First-principles data

Crystal  Space group  Functional  Heat of formation [eV per atom]
Ho2ScIr2Si3  Cmcm  r2SCAN meta-GGA  -1.10
LiCaPO4  I-4  r2SCAN meta-GGA  -2.89
V3Mo2B12  P6/mmm  r2SCAN meta-GGA  -0.49
half-Heusler yttrium platinum antimonide  -  r2SCAN+rVV10  -1.34